Q: What does LAK on r²SCAN geometries give for an In atom (bonded to 4 O and 1 H; to 5 O without the defect; 2.23 Å from the defect) at an O vacancy holding one H (charge +1; as H on metal; the missing O was bonded to 3 In and 1 Ga; nearest metals In at 2.1 Å, Ga at 2.2 Å, In at 2.3 Å, In at 2.7 Å and Zn at 3.0 Å) in amorphous indium gallium zinc oxide with an atomic ratio of In:Ga:Zn = 4:1:1 (remark: such values missed their lab check, which had only other elements; a learned potential made the glass)?
A: The ¹¹⁵In quadrupolar coupling constant C_Q is 287 MHz.

Q: What does rev-vdW-DF2//r²SCAN+rVV10 give for the reaction Ru(C6H6)(chd) → Ru(C6H6)* + chd (with further changes of bonds; Ru(C6H6)(chd) = (benzene)(1,3-cyclohexadiene)ruthenium) on amorphous Al2O3 with 7.2 OH per nm² (1.11 nm² cell) (remark: not checked against measurements; one patch of a glass that a learned potential made; other bonds change too; the slab has a lower form)?
A: The reaction energy before product desorption, relative to the separated reactants is -0.22 eV, the overall reaction energy, separated reactants to separated products is 0.27 eV and the E_des of the gaseous product is 0.49 eV.

Task: estimate the HSE06 on r²SCAN geometries result for a Zn atom (bonded to 4 O; 2.50 Å from the defect) at interstitial H (charge +1; as a hydroxyl; nearest metals Zn at 2.5 Å, In at 2.7 Å, Zn at 2.8 Å, Ga at 3.0 Å and Zn at 3.0 Å) in amorphous indium gallium zinc oxide with an atomic ratio of In:Ga:Zn = 1:3:2 (remark: such values missed their lab check; a learned potential made the glass).
Answer: ⁶⁷Zn NQCC (C_Q) -18.0 MHz

Q: What does r²SCAN+rVV10 give for h-BN monolayer, free-standing, with a 21.8° tilt grain boundary of 5- and 7-membered rings with like-atom B-B bonds, and one Y atom (where it lands from above, in a periodic sheet of 96 atoms) (remark: the cell has a second, opposite boundary)?
A: The top filled electronic level, measured from the vacuum level on the side where the atom sits is -3.32 eV and the LUMO energy referenced to vacuum at the atom-bearing face is -2.34 eV.

Q: What does DFT-r2SCAN give for ruthenium aluminide in Pm-3m (in tension along [111], other stresses relaxed) (remark: not checked against measurements; run without spin, though a magnetic state lies lower at the highest stress; approximate; only a few wavevectors were tested)?
A: The soft-phonon-limited theoretical strength (true stress) is 23.8 GPa and the critical engineering tensile strain εc for the first lattice instability is 14.0 %.

Q: What does DFT-HSE06 give for a Re dopant on an In site in bixbyite indium oxide (in its lowest form at each charge) (remark: the supercell may bias an open shell's anisotropy; not checked against measurements)?
A: The lowest principal value of the elastic dipole tensor for q = +2, EF = E_VBM (positive = expansive) is -3.6 eV, the middle eigenvalue of the elastic dipole tensor, charge state +2, EF at the valence band maximum (positive for lattice expansion) is -3.2 eV and the largest principal value of the elastic dipole tensor in charge state +2 with the Fermi level at the VBM (positive for lattice expansion) is -2.9 eV.

Task: estimate the ωB97M-V//ωB97X-D3(BJ) result for gaseous SnMe4 (name: tetramethyltin).
Answer: energy of the relaxed cation relative to the cation at the neutral geometry -1.05 eV

Q: What does optB88-vdW//rev-vdW-DF2 give for the reaction Ru(tmm)* → Ru(CH2C(CH)CH2)* + H* on Ru(0001) (tmm: trimethylenemethane) (remark: the same calculation in rev-vdW-DF2 missed its lab check)?
A: The intrinsic activation energy of the surface step, from the adsorbed reactant is 0.43 eV.